Calculations on the reaction Si-N + HCl → Si-Cl + H-N of one molecule with one Si-N bond in Si-rich hydrogenated amorphous silicon nitride (a-SiN:H, 13 at.% H, Si52N56H16 supercell) (at one 1.76 Å bond picked for a low product, with the attacked Si bonded to 1 H, 2 N and 1 Si, and the leaving N to 3 Si at angles of 119° and 125° to the bond, with the molecule beside it, before it reacts) with r²SCAN+rVV10 (remark: the glass is a bond-switching model) yield a distance of the departing nitrogen atom from the attacked silicon atom of 1.79 Å, a distance between the attacked Si and the Cl of the molecule of 3.74 Å, an internuclear distance r from the transferred H to the Cl of the attacking molecule of 1.31 Å and a distance between the leaving-group nitrogen and the transferring hydrogen of 1.99 Å. Calculations on the reaction Si-N + H2S → Si-SH + H-N of one molecule with one Si-N bond in amorphous SiOCN with 11 at.% H (Si40O40N18C10H14 model) (at one 1.75 Å bond picked for a low product, with the attacked Si bonded to 2 O and 2 N, and the leaving N to 3 Si at angles of 125° and 126° to the bond, with the molecule beside it, before it reacts) with r²SCAN+rVV10 (remark: the glass is a bond-switching model) yield a distance of the departing nitrogen atom from the attacked silicon atom of 1.75 Å, a distance between the attacked Si and the S of the molecule of 4.55 Å, an internuclear distance r from the transferred H to the S of the attacking molecule of 1.35 Å and a distance between the leaving-group nitrogen and the transferring hydrogen of 4.29 Å.